Calculated properties

Compound  Symmetry  System  Method  Result
Sr2Cu2MgO2Se2  I4/mmm, tetragonal  -  DFT-PBEsol  θD^el 350.7 K
TiSn2Se6  C2/m, monoclinic  -  optB88-vdW  V/N 26.0 Å^3/atom
Sr2IrRhIn4  Amm2, orthorhombic  -  r²SCAN+rVV10  formation energy from the elements -0.55 eV per atom
full-Heusler Co2FeAl  -  biaxially strained by -3% in the (001) plane  DFT-HSE06  theoretical Eg 0.00 eV
fergusonite LaNbO4  C2/c  -0.8% uniaxial strain along [001]  WC  energy difference ΔE with respect to the unstrained lattice 0.428 meV/atom; axial stress under uniaxial loading (tensile positive) -1.302 GPa
COTe  R3m, rhombohedral  -  r²SCAN+rVV10  theoretical direct gap Eg,dir 3.204 eV
K2TeI4  I4/mmm  -  DFT-PBEsol  average electron effective mass 0.42 m_e
WIr7  Fm-3m, cubic  -  DFT-PBEsol  lowest zone-center optical phonon frequency (negative if imaginary) 97.58 1/cm; electron-phonon coupling constant λ 0.330; electron MFP at 300 K 10.10 nm
YZrZnCd  I4/mmm  -  PET-MAD-S 1.6 (machine-learned potential)  B0 74 GPa
LaInTe2  Amm2, orthorhombic  -  DFT-r2SCAN  V/N 31.6 Å^3/atom
Ba4SbCl5  Immm, orthorhombic  -  DFT-r2SCAN  average electron effective mass 0.48 m_e
BaPtInSn2  Imm2, orthorhombic  -  rev-vdW-DF2  B0 56 GPa
SrCaHg2Sn2  P3m1  -  HSE12s  electronic density of states near the Fermi level (within about 0.2 eV) 0.096 states/eV per atom; modulus of rigidity (Hill average) 28.90 GPa; isotropic Young's modulus in the Voigt–Reuss–Hill (VRH) scheme 70.86 GPa; elastic tensor component C11 91.92 GPa; elastic tensor component C12 40.20 GPa; elastic tensor component C13 22.97 GPa
MnRu3Ga2  P-3m1, trigonal  at the lattice parameters of MnNi3Ga2  DFT-r2SCAN  electronic density of states near the Fermi level (within about 0.2 eV) 0.494 states/eV per atom; spin polarization around the Fermi energy 20.56 %; largest atomic spin magnetic moment 2.816 μB
Ba2CuZnGe2  P-6m2  -  TM  electronic density of states near the Fermi level (within about 0.2 eV) 0.478 states/eV per atom
TiIrFeGe  I-4m2, tetragonal  -  PET-OMat-S (machine-learned potential)  modulus of rigidity (Hill average) 79.89 GPa; isotropic Young's modulus in the Voigt–Reuss–Hill (VRH) scheme 214.1 GPa; elastic tensor component C11 292.1 GPa; elastic tensor component C12 166.5 GPa; elastic tensor component C13 196.2 GPa; elastic tensor component C33 310.2 GPa